Calculated properties

| compound | space group | theory | remark | result |
|---|---|---|---|---|
| Fe1 O4 Ru1 | No. 109 | r2SCAN+U | - | per-atom electron population of the occupied Fe(3d) states 5.6; VBM-referenced center of mass of the occupied Fe 3d partial DOS -6.32 eV; per-atom electron population of the occupied Ru(4d) states 5.6; VBM-referenced center of mass of the occupied Ru 4d partial DOS -4.57 eV; per-atom electron population of the occupied O(2p) states 4.9; VBM-referenced center of mass of the occupied O 2p partial DOS -3.82 eV |
| CrMnRh4Ga2 | P4/mmm | r²SCAN | - | d ln μ/d ln V of the magnetic moment μ 0.55; bulk modulus B 203 GPa |
| Bi1 Ni1 Te1 | No. 31 | r²SCAN | metallic, and in good metals electrons carry most of the heat | ratio of bulk to shear moduli (K/G) 2.15; vl 3.73 km s⁻¹; shear wave velocity 2.00 km s⁻¹; vm 2.23 km s⁻¹; TD 232 K; minimum lattice thermal conductivity 0.53 W/(m K) |
| Ag2 Au3 In2 | No. 12 | r²SCAN | - | volume per atom 20 A^3/atom |
| Fe1 Mn3 Nb4 | No. 47 | r²SCAN | - | calculated E_gap 0.0 eV |
| C2 Ce1 O6 Rb1 | No. 15 | r2SCAN+U | - | separation of the two highest valence bands in the VBM spin channel 0.00 eV; splitting between the highest spin-up and highest spin-down valence states 2.11 eV |
| Y5Sb2 | C2/c | r2SCAN+rVV10 | - | μ0M 0.14 T; spin polarisation at the Fermi level 21 % |
| Co1 Te4 Ti2 | No. 12 | r²SCAN | - | magnitude of ms(Co) with SOC 1.65 μ_B; magnitude of ms(Ti) with SOC 0.67 μ_B; net spin moment with SOC 3.03 μB per formula unit |